Calculated properties

compound & symmetry & functional & result \\
\hline
Sr3FeN3 & Cmcm & DFT (r2SCAN) & mean Sr Bader volume 18.4 Å^3; mean Fe Bader volume 15.7 Å^3; mean N Bader volume 18.3 Å^3 \\
Ca-Pt-Cu-In compound Ca2Pt5Cu2In & P4/mbm, no. 127 & DFT (r2SCAN) & mean Ca Bader volume 12.0 Å^3; mean Pt Bader volume 21.5 Å^3; mean Cu Bader volume 11.6 Å^3; mean In Bader volume 16.4 Å^3 \\
Na3ScCl6 & P21/c & DFT (r2SCAN) & mean Na Bader volume 9.6 Å^3; mean Sc Bader volume 9.6 Å^3; mean Cl Bader volume 32.7 Å^3 \\
TiFeRhAl & F-43m & DFT (r2SCAN) & mean Ti Bader volume 8.9 Å^3; mean Fe Bader volume 15.3 Å^3; mean Rh Bader volume 21.9 Å^3; mean Al Bader volume 5.9 Å^3 \\
LaYC (lanthanum yttrium carbide) & P3m1, no. 156 & r2SCAN+rVV10 & mean La Bader volume 30.0 Å^3; mean Y Bader volume 24.9 Å^3; mean C Bader volume 20.9 Å^3 \\
La-Co-Rh-Ir compound La6CoRh2Ir & R3, no. 146 & DFT (r2SCAN) & mean La Bader volume 28.0 Å^3; mean Co Bader volume 26.0 Å^3; mean Rh Bader volume 31.1 Å^3; mean Ir Bader volume 33.2 Å^3 \\
KAmSe4 (potassium americium selenide) & P4/nbm, no. 125 & r2SCAN+rVV10 & mean K Bader volume 21.4 Å^3; mean Am Bader volume 20.6 Å^3; mean Se Bader volume 30.2 Å^3 \\
CuZnGaF6 (copper zinc gallium fluoride) & P-31c, no. 163 & DFT (r2SCAN) & mean Cu Bader volume 12.9 Å^3; mean Zn Bader volume 8.8 Å^3; mean Ga Bader volume 6.5 Å^3; mean F Bader volume 13.2 Å^3 \\
Ti-Fe-Rh compound TiFe2Rh & F-43m, no. 216 & DFT (r2SCAN) & mean Ti Bader volume 9.2 Å^3; mean Fe Bader volume 12.6 Å^3; mean Rh Bader volume 18.5 Å^3 \\
KV2AsO8 & C2/m, no. 12 & DFT (r2SCAN) & mean K Bader volume 20.1 Å^3; mean V Bader volume 7.7 Å^3; mean As Bader volume 5.6 Å^3; mean O Bader volume 16.2 Å^3 \\
CaIrPdSi2 (calcium iridium palladium silicide) & I-4m2, no. 119 & DFT (r2SCAN) & mean Ca Bader volume 12.7 Å^3; mean Ir Bader volume 23.6 Å^3; mean Pd Bader volume 18.9 Å^3; mean Si Bader volume 14.7 Å^3 \\
Ba-Ir-Ga compound Ba3Ir2Ga & P21/c, no. 14 & DFT (r2SCAN) & mean Ba Bader volume 31.4 Å^3; mean Ir Bader volume 35.0 Å^3; mean Ga Bader volume 29.4 Å^3 \\